{"formula": "bare CoSi2(111), ending in a Si-Co-Si trilayer", "case": "ordered monolayer of the amine C6H7N (R-NH2 → RNH2*, R = phenyl), 4.1 × 10¹⁴ molecules/cm², 2 per cell", "xc": "r²SCAN+rVV10 on rev-vdW-DF2 geometries", "remark": "not checked against measurements", "bare-surface work function Φ0 [eV]": 5.34}
{"formula": "Al(111) (clean surface)", "case": "ordered monolayer of the thiol C18H38S (R-SH → RS* + ½ H2, R = octadecyl), 4.15 × 10¹⁴ molecules/cm², 2 per cell", "xc": "BEEF-vdW on rev-vdW-DF2 geometries", "remark": "not checked against measurements", "bare-surface work function Φ0 [eV]": 4.27}
{"formula": "Mo(110) (clean surface)", "case": "ordered monolayer of the carboxylic acid C12H25NO2 (R-COOH → RCOO* + ½ H2, R = 11-aminoundecyl), 3.58 × 10¹⁴ molecules/cm², 1 per cell", "xc": "r²SCAN+rVV10 on rev-vdW-DF2 geometries", "remark": "not checked against measurements", "bare-surface work function Φ0 [eV]": 4.76}
{"formula": "Ir(111) (clean surface)", "case": "ordered monolayer of the carboxylic acid C12H22O2 (R-COOH → RCOO* + ½ H2, R = undec-10-enyl), 4.49 × 10¹⁴ molecules/cm², 2 per cell", "xc": "rev-vdW-DF2", "remark": "not checked against measurements", "bare-surface work function Φ0 [eV]": 5.78}